Calculated properties

With harmonic transition-state theory on rev-vdW-DF2, we obtain for the elementary step SiH2* + * → SiH* + H* on Ir(100) (remark: this method missed its lab check on barriers; no saddle was found on the path) a log10 of the forward rate constant in s⁻¹ (200 °C) of 13.0, a log10 of the forward rate constant in s⁻¹ (300 °C) of 13.1, a log10 of the forward rate constant in s⁻¹ (400 °C) of 13.1 and a log10 of the backward rate constant in s⁻¹ (300 °C, per site at unit coverages) of -1.7.
With harmonic transition-state theory on rev-vdW-DF2, we obtain for MoO2* → MoO* + O* on Mo(110) already carrying 7.1 × 10¹⁴ C adatoms/cm² (1.12 nm² surface supercell) (remark: this method missed its lab check on clean surfaces' barriers; the surface itself rearranges; the layer has a lower arrangement that the search missed; the search may have missed a lower arrangement of the layer; may include a further rebuilding of the surface) a log10 of the forward rate constant in s⁻¹ (200 °C) of -1.0, a log10 of the forward rate constant in s⁻¹ (300 °C) of 1.5 and a log10 of the forward rate constant in s⁻¹ (400 °C) of 3.2.
Calculations on the reaction Rh(CH2CHCH2)3* → Rh(CH2CHCH2)2(CH2CHCH)* + H* on Rh(211) precovered with 2.2 CH2CHCH2 per nm² (1.78 nm² cell) with harmonic transition-state theory on optB88-vdW//rev-vdW-DF2 (remark: the same calculation in rev-vdW-DF2 missed its lab check on clean surfaces' barriers; may be too fast, as any rise to the separated fragments isn't counted) yield a log10 of the forward rate constant in s⁻¹ (200 °C) of 10.8, a log10 of the forward rate constant in s⁻¹ (300 °C) of 11.2, a log10 of the forward rate constant in s⁻¹ (400 °C) of 11.5 and a log10 of the reaction probability per collision from the gas (300 °C, if the layer doesn't block it) of 0.0.
With harmonic transition-state theory on RPBE//rev-vdW-DF2, we obtain for the reaction Ru(C2H5)Cp(CO)2* → Ru(CH3CH)Cp(CO)2* + H* on Ru(0001) precovered with 10.1 O per nm² (1.59 nm² surface supercell) (remark: the barrier may be too high, as the path starts above the reactants' lowest state; may be too fast, as any rise to the separated fragments isn't counted; the reactant is unbound in this method, so this means little) a log10 of the forward rate constant in s⁻¹ (200 °C) of -1.9, a log10 of the forward rate constant in s⁻¹ (300 °C) of 0.7 and a log10 of the forward rate constant in s⁻¹ (400 °C) of 2.4.
With harmonic transition-state theory on rev-vdW-DF2, we obtain for the reaction AlCl3* → AlCl2* + Cl* on Al/Ni-terminated NiAl(110) precovered with 1.2 iPr-amd per nm² (1.64 nm² cell, iPr-amd: N,N'-diisopropylacetamidinate) (remark: this method missed its lab check on clean surfaces' barriers; the barrier may be too high, as the path starts above the reactants' lowest state; may be too fast, as any rise to the separated fragments isn't counted) a log10 of the forward rate constant in s⁻¹ (200 °C) of 7.9, a log10 of the forward rate constant in s⁻¹ (300 °C) of 8.8, a log10 of the forward rate constant in s⁻¹ (400 °C) of 9.4 and a log10 of the reaction probability per collision from the gas (300 °C, if the layer doesn't block it) of 0.0.
With harmonic transition-state theory on rev-vdW-DF2, we obtain for the reaction Al(CH3)(Cp)* → Al(CH3)* + (Cp)* on Al/Ru-terminated RuAl(110) (remark: this method missed its lab check on barriers; an adsorbate's ring lies on the surface, and has nearly left its metal) a log10 of the forward rate constant in s⁻¹ (200 °C) of 12.0, a log10 of the forward rate constant in s⁻¹ (300 °C) of 12.2 and a log10 of the forward rate constant in s⁻¹ (400 °C) of 12.3.
Calculations on Si3H8* → SiH3SiH2SiH2* + H* over Si-terminated Mo3Si(110) in the presence of 3.7 N(CH3)2 per nm² (1.35 nm² surface supercell) with harmonic transition-state theory on RPBE//rev-vdW-DF2 (remark: the layer rearranges into a higher form than its reference, and a lower one may exist; an adsorbate has partly split; the search may have missed a lower arrangement of the layer) yield a log10 of the forward rate constant in s⁻¹ (200 °C) of 9.6, a log10 of the forward rate constant in s⁻¹ (300 °C) of 10.1 and a log10 of the forward rate constant in s⁻¹ (400 °C) of 10.5.
With harmonic transition-state theory on r2SCAN+rVV10//rev-vdW-DF2, we obtain for the reaction Cu(acac)2* → Cu(CH3C(O)CHC(CH2)O)(acac)* + H* on Al-terminated θ-CuAl2(001) precovered with 16.4 H per nm² (1.83 nm² cell, acac: acetylacetonate) (remark: the same calculation in rev-vdW-DF2 missed its lab check on clean surfaces' barriers; the surface itself rearranges; the layer rearranges into a higher form than its reference, and a lower one may exist; the barrier may be too high, as the path starts above the reactants' lowest state; may include a further rebuilding of the surface; may be too fast, as any rise to the separated fragments isn't counted) a log10 of the forward rate constant in s⁻¹ (200 °C) of -6.9, a log10 of the forward rate constant in s⁻¹ (300 °C) of -3.6 and a log10 of the forward rate constant in s⁻¹ (400 °C) of -1.2.
Calculations on SiH2I2(ads) → SiHI2(ads) + H(ads) on iPr-amd-precovered (1.3 nm⁻²) Ni/Si-terminated NiSi(111) (1.54 nm² cell, iPr-amd: N,N'-diisopropylacetamidinate) with harmonic transition-state theory on RPBE//rev-vdW-DF2 (remark: an adsorbed state may be short-lived; the reactant is unbound in this method, so this means little) yield a log10 of the forward rate constant in s⁻¹ (200 °C) of 1.8, a log10 of the forward rate constant in s⁻¹ (300 °C) of 3.6 and a log10 of the forward rate constant in s⁻¹ (400 °C) of 4.9.
With harmonic transition-state theory on RPBE//rev-vdW-DF2, we obtain for the reaction Cu(cyclo[CH2CH2CHCHCH2CHCHCH])* → Cu* + cyclo[CH2CH2CHCHCH2CHCHCH]* on Al/Cu-terminated η2-CuAl(001) (axes b < c < a) (remark: the saddle has no imaginary mode on a rigid slab) a log10 of the forward rate constant in s⁻¹ (200 °C) of 7.0, a log10 of the forward rate constant in s⁻¹ (300 °C) of 7.7, a log10 of the forward rate constant in s⁻¹ (400 °C) of 8.2 and a log10 of the backward rate constant in s⁻¹ (300 °C, per site at unit coverages) of 10.0.
Calculations on the reaction of adsorbed NiCl with adsorbed H to give adsorbed Ni and adsorbed HCl on the Al-terminated (10-11) surface of Ni2Al3 with harmonic transition-state theory on rev-vdW-DF2 (remark: this method missed its lab check on barriers; the path's real top is probably higher; only an estimate, as no saddle converged) yield a log10 of the forward rate constant in s⁻¹ (200 °C, per site at unit coverages) of -11.3, a log10 of the forward rate constant in s⁻¹ (300 °C, per site at unit coverages) of -6.8, a log10 of the forward rate constant in s⁻¹ (400 °C, per site at unit coverages) of -3.6 and a log10 of the backward rate constant in s⁻¹ (300 °C, per site at unit coverages) of 12.6.
Calculations on the reaction C2H2* → 2 CH* on Si/Ti-terminated C54-TiSi2(131) (axes a < b < c) with harmonic transition-state theory on RPBE//rev-vdW-DF2 yield a log10 of the forward rate constant in s⁻¹ (200 °C) of 0.9, a log10 of the forward rate constant in s⁻¹ (300 °C) of 3.1, a log10 of the forward rate constant in s⁻¹ (400 °C) of 4.6, a log10 of the backward rate constant in s⁻¹ (300 °C, per site at unit coverages) of 3.4 and a log10 of the reaction probability per collision from the gas (300 °C) of 0.0.